First-principles data

hybrid DFT (HSE06) predicts that Mg substituting for Cu in Sr2CuO3 [Immm] (1 in 5) (remark: doubtful: it includes the strain energy of another functional's geometry) has a substitution energy E_sub of -2.92 eV.
r2SCAN+SOC predicts that Re replacing Mo (ReMo) in MoNi2Si3 [R3m] (1 in every 4 substituted) has a substitution energy E_sub of 0.65 eV.
DFT (r2SCAN) predicts that Pt replacing Pd (PtPd) in Fe2RhPd [P4/mmm] (1 in every 8 substituted) (remark: doubtful: it includes the strain energy of another functional's geometry) has a substitution energy E_sub of -0.54 eV.
DFT (r2SCAN) gives Zn replacing Mg (ZnMg) (12-fold site) in Mg8YAg4 [C2/m] (1 in every 16 substituted) a substitution energy E_sub of -0.07 eV.